Computed values

* H interstitial close to the Ge(001)/SiO2 interface, 1.0 Å into the amorphous SiO2 from interface 2, bonded to 1 O at charge +1, bonded to 1 O at charge -1, Fermi level at the VBM of Ge, against H2 molecules: r²SCAN (remark: one site in one model; not checked against measurements) E^f (q = +1) 0.46 eV
* CHC(C)NH2 adsorbed on Co/Si-terminated CoSi2(110): optB88-vdW//rev-vdW-DF2 (remark: the same calculation in rev-vdW-DF2 missed its lab check) formation energy w.r.t. CH4(g) + NH3(g) + H2(g) 3.76 eV
* cyclo[C(CH3)(CHC(CH3)(O))OSi] adsorbed on Rh(100): rev-vdW-DF2 (remark: this method missed its lab check) formation energy (gas-phase reference states: CH4, H2O, SiH4, H2) 1.13 eV
* MoCp2 adsorbed on Si-terminated hexagonal MoSi2(10-11): rev-vdW-DF2 (remark: this method missed its lab check; the surface itself rearranges) formation energy w.r.t. Mo(s) + CH4(g) + H2(g) 9.54 eV
* atomic H adsorbed on Si-terminated tetragonal WSi2(112) precovered with 6.4 I per nm², 1.24 nm² cell: RPBE//rev-vdW-DF2 (remark: the same calculation in rev-vdW-DF2 missed its lab check on clean surfaces; the surface itself rearranges) formation energy relative to H2(g) -0.09 eV, weakening of adsorption relative to the clean surface (positive if weaker) 0.43 eV
* SiH3 adsorbed on Si-terminated Mo3Si(110) with 17.7 × 10¹⁴ atoms/cm² of predeposited Si, A = 1.35 nm²: rev-vdW-DF2 (remark: this method missed its lab check on clean surfaces; the search may have missed a lower arrangement of the layer) E_f (vs. SiH4(g), H2(g)) -0.54 eV, weakening of adsorption relative to the clean surface (positive if weaker) 0.64 eV
* atomic Al adsorbed on Al/Rh-terminated RhAl(110) precovered with 15.8 Al per nm², A = 1.01 nm²: optB88-vdW//rev-vdW-DF2 (remark: the same calculation in rev-vdW-DF2 missed its lab check on clean surfaces; the surface itself rearranges) formation energy, Al(s) reference 0.44 eV, weakening of adsorption relative to the clean surface (positive if weaker) 1.08 eV
* atomic H adsorbed on Si-terminated NiSi2(111) precovered with 8.7 Cl per nm², 1.15 nm² cell: RPBE//rev-vdW-DF2 (remark: the same calculation in rev-vdW-DF2 missed its lab check on clean surfaces; the surface itself rearranges) formation energy relative to H2(g) 0.06 eV, weakening of adsorption relative to the clean surface (positive if weaker) 0.28 eV
* near-interface O vacancy in a-SiO2/β-Ga2O3(-201), 4.2 Å into the amorphous SiO2 from interface 2, at a site bonded to 2 Si, Fermi level at the VBM of β-Ga2O3, against O2 molecules: HISS (remark: one site in one model; not checked against measurements) E^f (q = +2) -1.47 eV, E^f (q = +1) 2.26 eV, E^f (q = 0) 6.53 eV
* RuSi [Pm-3m], neutral Ru monovacancy, chemical potentials bounded by the elemental phases or spontaneous vacancy formation, competing compounds not considered: r²SCAN (remark: not checked against measurements) formation energy in the Ru-rich limit 0.95 eV, formation energy in the Si-rich limit 0.68 eV
* Ru(chd) adsorbed on Al/Ru-terminated RuAl(110), chd: 1,3-cyclohexadiene: RPBE//rev-vdW-DF2 (remark: the same calculation in rev-vdW-DF2 missed its lab check) formation energy w.r.t. Ru(s) + CH4(g) + H2(g) 7.30 eV
* interstitial Ti defect in the near-interface region of model 2 of the SiO2/Si(001) stack, 1.0 Å into the Si from interface 1, bonded to 3 O + 1 Si at charge +2, bonded to 3 O + 1 Si at charge -1, Fermi level at the VBM of Si, against hcp Ti: HISS (remark: one site in one model; not converged with the cell's size; a hybrid's energy for a metal is a doubtful reference; not checked against measurements) E^f (q = +2) -0.49 eV